DFT results

When Au$_2$Pt in C2/m is calculated with EAM (force field), the lowest optical phonon at the zone centre (negative if imaginary) is 63.99 cm⁻¹.
We ran LDA on CuGeP$_2$ in I$\bar{4}$2d and found that its formation energy is -0.07 eV/atom.